compound; space group; method; result
Ge4SSe2Te; Cmmm; MN12-SX; calculated direct gap E_g,dir 0.991 eV
orthorhombic TaMoRuPt; Pmmm, no. 47; r²SCAN; "mean density of states in a window of roughly ±0.2 eV centred on E_F 0.692 states/eV per atom; Fermi velocity averaged over the Fermi surface 5.923 10⁵ m/s; Drude ħω_p (rms average over x, y and z) 7.008 eV; bulk resistivity × MFP, directional mean 6.800 10⁻¹⁶ Ω m²"